{"formula": "bixbyite In2O3", "case": "Mg-vacancy pair (Mg_In–V_O), charge +1, on the In site with 6 O at 2.13 to 2.23 Å, atom: In with 5 O at 2.09 to 2.15 Å, 2.4 Å from the defect", "xc": "DFT (r2SCAN)", "ground-state Bader charge of In [e]": 1.86, "shift in the QTAIM atomic charge of In from its value in the defect-free crystal [e]": -0.08}
{"formula": "bare amorphous InGaZnO4", "case": "surface In atom (bonded to 4 O, and to Cl of the adsorbate; 1.2 Å below the adsorbate-free surface's top heavy atom) beside intact adsorbed MoO2Cl2, coverage 0.86 per nm²", "xc": "r2SCAN on r2SCAN+rVV10 geometries", "remark": "one small patch, and a learned potential made the glass; partly dissociated, with a bond stretched by over 18%; at best metastable, as a reacted form is lower", "ground-state Bader charge of In [e]": 1.85, "Bader charge of In with the core hole (hole charge included) [e]": 2.27}